Simulation summary

CHGNet 0.3.0 (machine-learned potential) predicts that the Al<sub>3</sub>Cu<sub>2</sub>(11-20) surface (space group P-3m1, no. 164) (4.1 Å slab) has a surface energy of 0.76 J/m2.
r2SCAN meta-GGA gives a neutral tungsten-on-molybdenum antisite defect (W<sub>Mo</sub>) (next to 4 Mo and 4 W) in Mo<sub>3</sub>W<sub>2</sub>Nb (space group Cmmm, no. 65) (36-site supercell) a mean outward shift of the defect site's first shell of neighbours of 0.001 Å and a largest shift of a host atom of 0.002 Å.
HSE06 hybrid DFT gives Au<sub>10</sub>VNb (space group C2/m, no. 12) (remark: not the ground state) a calculated band gap of 0.00 eV.
HISS predicts that the ZnLa<sub>2</sub>Mg(110) surface (space group P4/mmm, no. 123) (5.3 Å slab) (remark: doubtful: it includes the strain energy of another functional's geometry) has a surface energy of 0.86 J/m2.
r2SCAN+SOC predicts that SrIr2B2 (space group Fddd) has a density of states within about 0.4 eV of the Fermi level of 0.178 states/eV per atom.
HSE06 hybrid DFT gives Cd<sub>2</sub>ZnBeSeTe<sub>3</sub> (space group Cm, no. 8) a mean distance from Zn to its 4 nearest neighbours of 2.631 Å and a mean distance from Cd to its 4 nearest neighbours of 2.766 Å.
DFT (PBEsol) gives a film with its surfaces parallel to the (010) planes of NbAgRb<sub>2</sub>S<sub>4</sub> (thickness ≈ 14 Å) a calculated smallest direct gap of 1.691 eV.
mBEEF gives a sodium-on-germanium substitution (Na<sub>Ge</sub>) (site 1 of 3) in triclinic CaGe<sub>2</sub>O<sub>5</sub> (1/8 substitution) (remark: doubtful: it includes the strain energy of another functional's geometry) a substitution energy of 5.93 eV.